{"formula": "GaAs", "sg": "F-43m", "case": "interstitial Li at the As core of the 90° Shockley partial, Burgers vector 1/6⟨112⟩, line along ⟨110⟩, glide plane (111), core structure: glide set, with the double-period reconstruction, one defect per 16.0 Å of line", "xc": "DFT (r2SCAN)", "distance from Li to its nearest atom (at the core, charge -3) [Å]": 2.40, "Löwdin charge of Li (at the core, charge -3) [e]": 0.73, "distance of its best site from the core's centre (charge -3) [Å]": 1.9, "excess Voronoi volume of its best site in the clean core (charge -3) [%]": 4.4}
{"formula": "indium phosphide", "sg": "F-43m", "case": "interstitial Li at the P core of the 90° Shockley partial, Burgers vector 1/6⟨112⟩, line along ⟨110⟩, glide plane (111), core structure: glide set, with the double-period reconstruction, one defect per 16.7 Å of line", "xc": "DFT (r2SCAN)", "distance from Li to its nearest atom (at the core, charge +1) [Å]": 2.54, "Löwdin charge of Li (at the core, charge +1) [e]": 0.74, "distance of its best site from the core's centre (charge +1) [Å]": 7.0, "excess Voronoi volume of its best site in the clean core (charge +1) [%]": 1.9}
{"formula": "GaN", "sg": "P63mc", "case": "Li on Ga's site at the threading mixed (a+c) dislocation, Burgers vector 1/3⟨11-23⟩, line along [0001], glide plane (1-100), lowest core structure found, one defect per 10.4 Å of line", "xc": "DFT (r2SCAN)", "distance from Li to its nearest atom (at the core, charge 0) [Å]": 1.90, "Löwdin charge of Li (at the core, charge 0) [e]": 0.82, "distance of its best site from the core's centre (charge 0) [Å]": 4.0, "excess Voronoi volume of its best site in the clean core (charge 0) [%]": 8.5}
{"formula": "SiC", "sg": "P63mc", "case": "interstitial Li at the Si core of the basal 90° Shockley partial, 4H polytype, Burgers vector 1/3⟨1-100⟩, line along ⟨11-20⟩, glide plane (0001), core structure: glide set, with the double-period reconstruction, one defect per 12.3 Å of line", "xc": "DFT (r2SCAN)", "distance from Li to its nearest atom (at the core, charge +1) [Å]": 2.01, "Löwdin charge of Li (at the core, charge +1) [e]": 0.78, "distance of its best site from the core's centre (charge +1) [Å]": 1.3, "excess Voronoi volume of its best site in the clean core (charge +1) [%]": 4.8}